Calculated properties

PBEsol predicts that hexagonal NbAuAl (space group No. 194) has an elastic constant C33 of 239.5 GPa, an elastic constant C44 of 82.63 GPa, a Poisson's ratio (Hill) of 0.303, a polycrystalline P-wave velocity of 5.088 km/s, a transverse sound velocity v_t of the polycrystalline aggregate of 2.702 km/s and a Θ_D (elastic) of 353.9 K.
r2SCAN predicts that a neutral iodine vacancy (site 1 of 3) in triclinic La₆Ge₃I₅ (space group No. 2) (cell size N_atoms = 28) has a density of electronic states g(E) within roughly 0.4 eV on either side of the Fermi level of 0.362 states/eV per atom.
HSE06 gives a substitutional palladium impurity at the cobalt site in hexagonal SrCo₂Ga₉ (space group No. 191) (1 out of 4) a density of electronic states g(E) within roughly 0.4 eV on either side of the Fermi level of 0.197 states/eV per atom.
r2SCAN predicts that rhombohedral MgCd₃ZnTe₅(112̄0) (space group No. 160) (t_film = 6.8 Å) has an EA of 3.46 eV.
HISS gives a substitutional tin impurity at the gallium site in cubic NbCr₄Ga (space group No. 216) (1 out of 4) a density of electronic states g(E) within roughly 0.4 eV on either side of the Fermi level of 0.354 states/eV per atom.
r2SCAN gives a neutral Ag-on-Al antisite (5-fold site) in BaAgAl3 (space group I4mm) (25-atom cell) a density of electronic states g(E) within roughly 0.4 eV on either side of the Fermi level of 0.399 states/eV per atom.
r2SCAN predicts that Al substituting for Fe (site 1 of 4) in Fe7Co (space group P4/mmm) (1 in 28) has a density of electronic states g(E) within roughly 0.4 eV on either side of the Fermi level of 0.565 states/eV per atom, a DOS spin polarization near E_F of -36.81 %, a cell spin magnetic moment of 75.41 μB and a maximum local spin moment of 2.682 μB.
HSE06 predicts that a substitutional strontium impurity at the yttrium site in tetragonal YAg₂Si₂ (space group No. 139) (1 out of 5) has a density of electronic states g(E) within roughly 0.4 eV on either side of the Fermi level of 0.197 states/eV per atom.
HSE06 predicts that a (110) thin film of W₃GeSi₅ (around 9 Å in thickness) has a calculated energy gap of 0.00 eV.
r2SCAN+rVV10 gives a two-dimensional (2D) nanosheet of orthorhombic WSnS₄ (space group No. 59) (1L) a formation energy of -0.37 eV/atom.
PBEsol gives orthorhombic Fe₃Ir (space group No. 59) (remark: doubtful; without LO-TO splitting) an ω_max(Γ) of 324 1/cm.
r2SCAN gives TaTiRu2Ni2Pt2 (space group Cmmm) a density of 14.10 g/cc, a mean NN distance of 2.632 Å, an average bond length from Ta to its 12 closest atoms of 2.699 Å and an average bond length from Ti to its 12 closest atoms of 2.693 Å.
r2SCAN gives Mg2Sc3Ag (space group P4/mmm) a density of electronic states g(E) within roughly 0.4 eV on either side of the Fermi level of 0.928 states/eV per atom.
optPBE-vdW gives tetragonal PdFe₂CoNi (space group No. 99) a density of electronic states g(E) within roughly 0.4 eV on either side of the Fermi level of 1.032 states/eV per atom, a DOS spin polarization near E_F of -59.24 % and a maximum local spin moment of 2.850 μB.
HISS predicts that the (100) surface of FePt2Ni (space group I-4m2) (3.7 Å film) has a density of electronic states g(E) within roughly 0.2 eV on either side of the Fermi level of 0.308 states/eV per atom and a maximum local spin moment of 3.574 μB.
optB88-vdW gives a neutral In vacancy (site 4 of 4) in In4GaAl3N8 (space group Pm) (32-atom cell) a cell spin magnetic moment of 3 μB and a maximum local spin moment of 0.455 μB.